[PET-OMat-S (machine-learned potential)] Mg₃PCl₃ (No. 221) (remark: without LO-TO splitting): highest Γ-point phonon frequency = 320 1/cm
[DFT-PBEsol] Pb₃Sn₂Se₄Te (No. 160), +2.25% shear strain between [0001] and [1-100] (remark: without LO-TO splitting): highest Γ-point phonon frequency = 151 1/cm
[DFT-HSE06] calcium lanthanum telluride (CaLa₂Te₃) (No. 164), +3.6% shear strain between [0001] and [1-100] (remark: without LO-TO splitting): highest Γ-point phonon frequency = 188 1/cm
[DFT-r2SCAN] Zr2MoCu (P4/mmm) (remark: without LO-TO splitting): highest Γ-point phonon frequency = 228 1/cm
[DFT-r2SCAN] magnesium aluminum niobium oxide (Mg₂AlNbO₆) (No. 87) (remark: without LO-TO splitting): highest Γ-point phonon frequency = 924 1/cm
[MACE-MPA-0 (machine-learned potential)] ZrRuIr₆ intermetallic (No. 123) (remark: without LO-TO splitting): highest Γ-point phonon frequency = 198 1/cm
[vdW-DF2] L12 Fe₃Ga, -1% biaxial strain in the (001) plane (remark: without LO-TO splitting): highest Γ-point phonon frequency = 263 1/cm
[r²SCAN+D3(BJ)] platinum oxide (PtO₂) (No. 166) (remark: without LO-TO splitting): highest Γ-point phonon frequency = 583 1/cm [observed: PtO2 (α, P-3m1): highest zone-centre phonon 560 cm⁻¹ (Eg, highest of Raman-active modes only, Raman scattering)]
[SevenNet-0 (machine-learned potential)] PtAg₂In intermetallic (No. 119) (remark: doubtful: it relaxed to a cell whose proportions differ from the given one's by over 8%; without LO-TO splitting): highest Γ-point phonon frequency = 153 1/cm
[DFT-PBEsol] ScLaZnIn intermetallic (No. 216) (remark: without LO-TO splitting): highest Γ-point phonon frequency = 161 1/cm
[DFT-PBEsol] Ru₃CdAl₄ intermetallic (No. 47) (remark: without LO-TO splitting): highest Γ-point phonon frequency = 375 1/cm
[DFT-PBEsol] potassium beryllium arsenide (K₄BeAs₂) (No. 166) (remark: without LO-TO splitting): highest Γ-point phonon frequency = 777 1/cm
[DFT-PBEsol] Ti6SeO5 (P-62m), -2% biaxial strain in the (10-10) plane (remark: without LO-TO splitting): highest Γ-point phonon frequency = 525 1/cm
[DFT-r2SCAN] Rb3AuI2 (I4/mmm) (remark: without LO-TO splitting): highest Γ-point phonon frequency = 85 1/cm
[DFT-r2SCAN] CsYO2 (R-3m) (remark: without LO-TO splitting): highest Γ-point phonon frequency = 466 1/cm
[PET-OMAD-S (machine-learned potential)] Ga3AlAsSb3 (P3m1), -2% uniaxial strain along [11-20] (remark: without LO-TO splitting): highest Γ-point phonon frequency = 325 1/cm